Simulation summary

CaO4SrTi (space group I4mm, tetragonal) | r²SCAN shifted to the HSE06 gap | refractive index at 589 nm (across c): 2.11 | refractive index at 589 nm (along c): 2.14
KCmS4 (space group P4/nbm, tetragonal) | r2SCAN | electron density of states mass: 3.4 m_e | effective density of conduction states at 300 K: 1.6e+20 per cm³ | distance to the next conduction band of its spin: 0.18 eV | hole mass: 0.66 m_e | hole density of states mass: 1.4 m_e | effective density of valence states at 300 K: 4.1e+19 per cm³
CrNi5Zn4 (space group P4/mmm) | r2SCAN | net moment: 0.00 μB/atom
K5PuO6 (space group C2/m) | r²SCAN+U | mean Bader basin volume (K): 19.9 Å³ | mean Bader basin volume (Pu): 13.3 Å³ | mean Bader basin volume (O): 16.8 Å³
AgAu4 (space group Immm) | r2SCAN | interband ε2 (0.5 eV): 60 | interband ε2 (0.75 eV): 14 | interband ε2 (1 eV): 6.1 | interband ε2 (1.25 eV): 3.1 | interband ε2 (1.5 eV): 1.8 | interband ε2 (2 eV): 0.89
BeKS4U (space group P21/m, monoclinic) | r2SCAN | energy above hull: 61 meV/atom | cohesive energy: 4.58 eV/atom | density: 4.34 g/cm³ | formation energy with spin-orbit coupling: -1.464 eV/atom
K2NpI2Cl4 (space group I4/mmm) | r²SCAN+U | mean Bader charge (K): 0.90 e | mean Bader charge (Np): 2.21 e | mean Bader charge (I): -0.63 e | mean Bader charge (Cl): -0.69 e
RbCu2TaTe4 (space group Ama2) | r²SCAN+rVV10 | electrons per atom (filled shells, Te 5s): 1.8 | band centre from the valence band top (filled shells, Te 5s): -11.13 eV | electrons per atom (filled shells, Te 5p): 4.6 | band centre from the valence band top (filled shells, Te 5p): -2.65 eV
Hf3N8Sc4Zr (space group R-3m, rhombohedral) | r2SCAN | states at the Fermi level per eV per atom of its element (Sc 3d): 0.31 | states at the Fermi level per eV per atom of its element (Hf 5d): 0.37 | states at the Fermi level per eV per atom of its element (Zr 4d): 0.50 | states at the Fermi level per eV per atom of its element (N 2p): 0.081
OSc4 (space group Pm-3m, cubic) | r2SCAN | net moment: 0.69 μB/atom
AsBr3F6 (space group P-1, triclinic) | r²SCAN+rVV10 | field gradient Vzz (As): -2.50 ×10²¹ V/m² | field gradient's asymmetry (As): 0.84 | quadrupole coupling size (As): 18.8 MHz | highest NQR line (As): 10.4 MHz
CaCr2O6S2Sr4 (space group P-4m2, tetragonal) | r2SCAN | net moment: 0.00 μB/atom
SSc2 (space group P63mc, hexagonal) | r2SCAN | computed band gap: 0.00 eV
WMoTeSe3 (space group P3m1) | r²SCAN + SOC | valence spin splitting: 400 meV | conduction spin splitting: 6 meV
F4LiMn (space group I41md, tetragonal) | r²SCAN+U shifted to the HSE06 gap | refractive index at long wavelengths: 1.55 | electronic permittivity: 2.41 | refractive index at 589 nm: 1.58 | birefringence at long wavelengths: 0.077 | birefringence at 589 nm: 0.079 | Abbe number: 27
Ca2MgS4Sc (space group P2/m, monoclinic) | r2SCAN | nearest neighbours (Mg–S): 2.63 Å | nearest neighbours (Sc–S): 2.65 Å | nearest neighbours (Ca–S): 2.79 Å